At the r2SCAN+rVV10//rev-vdW-DF2 level, the reaction Ru(PhEt)(chd)* → Ru(cyclo[CH2CHCHCHCHCH])(PhEt)* + H* on Ru(10-15) precovered with 5.9 NH per nm² (1.69 nm² cell, PhEt: ethylbenzene, chd: 1,3-cyclohexadiene) (remark: the same calculation in rev-vdW-DF2 missed its lab check on clean surfaces' barriers; the barrier may be far too high, as the path may not begin at the reactant's lowest pose; the layer rearranges into a higher form than its reference, and a lower one may exist; the search may have missed a lower arrangement of the layer; the barrier may be too low, as DFT didn't follow the whole path) shows an ETS − E(gas-phase reactant) of -2.80 eV.
According to rev-vdW-DF2, CH3CH2OH* dissociation to CH3CHOH* + H* on I/Mo(110) with 5.3 I atoms/nm² (periodic surface cell of 1.12 square nanometres) (remark: this method missed its lab check on clean surfaces' barriers; the barrier may be too high, as the path starts above the reactants' lowest state) has an ETS − E(gas-phase reactant) of 0.31 eV and a coverage-induced shift of the transition-state energy from its clean-surface value, both relative to the gas phase of 0.57 eV.
At the rev-vdW-DF2 level, the reaction Rh(acac)(cod)* → Rh(cyclo[CH2CH2CHCHCH2CHCHCH])(acac)* + H* on Rh(111) precovered with 7.6 O per nm² (1.57 nm² cell, acac: acetylacetonate, cod: 1,5-cyclooctadiene) (remark: this method missed its lab check on clean surfaces' barriers; the layer has a lower arrangement that the search missed; the layer rearranges into a higher form than its reference, and a lower one may exist; the search may have missed a lower arrangement of the layer) shows an ETS − E(gas-phase reactant) of 0.00 eV and a coverage-induced shift of the transition-state energy from its clean-surface value, both relative to the gas phase of 1.95 eV.
According to rev-vdW-DF2, the reaction Ir(C2H4)2(acac)* → Ir(CH3C(O)CC(CH3)O)(C2H4)2* + H* on Ir(211) precovered with 4.4 Al per nm² (1.82 nm² cell, acac: acetylacetonate) (remark: this method missed its lab check on clean surfaces' barriers; the barrier may be far too high, as the path may not begin at the reactant's lowest pose) has an ETS − E(gas-phase reactant) of -3.04 eV.